Computed values

We ran LAK on r2SCAN geometries on an In atom (bonded to 6 O; to 5 O without the defect; 3.14 Å from the defect) at an O vacancy (charge +2; the missing O was bonded to 2 In and 1 Ga; nearest metals In at 2.1 Å, Ga at 2.2 Å, In at 2.5 Å, In at 2.9 Å and In at 3.1 Å) in amorphous In-Ga oxide (In:Ga = 1:2) (remark: such values missed their lab check, which had only other elements; a learned potential made the glass; includes a lasting rearrangement of the glass) and found that its quadrupole coupling C_Q of ¹¹⁵In is 162 MHz.

We ran PBEsol ΔSCF on r2SCAN geometries on the (S_O–Sr_Hf) defect complex in monoclinic hafnium dioxide in P21/c, #14 (charge +2, on the O site with 3 Hf at 2.04 to 2.14 Å, atom: S with 2 O at 1.65 to 1.66 Å, 4 Hf at 2.47 to 3.28 Å and 1 Sr at 3.00 Å, part of the defect) (remark: such values missed their lab check, which had only other elements) and found that its core-level S 2p binding-energy shift (relative to S on O's site at charge 0) is 4.68 eV.

We ran HSE06-D3(BJ) on r2SCAN+rVV10 geometries on a parallel bilayer of WSi2N4 in AbBcBbA AbBcBbA stacking (under a vertical pressure of 2 GPa, sites lettered from the bottom, anions in capitals) (remark: not checked against measurements; sensitive to the layer spacing, which this method didn't relax) and found that its energy (enthalpy) relative to AbBcBbA BcCaCcB stacking is 132.61 meV per unit cell.

We ran r2SCAN+rVV10//rev-vdW-DF2 on Rh(EtCp)(chd) adsorbed on Rh(111) precovered with 7.6 CO per nm² (1.57 nm² cell, chd: 1,3-cyclohexadiene) (remark: the same calculation in rev-vdW-DF2 missed its lab check on clean surfaces; the slab's lower magnetic state isn't used) and found that its adsorption energy (negative if bound) is -2.68 eV and its change in adsorption energy from the clean surface (positive if weaker) is -0.76 eV.